First-principles data

crystal	space group	system	functional	work function [eV]
Ge3C2	Imm2	(110) surface, 4.9 Å film	LDA	4.68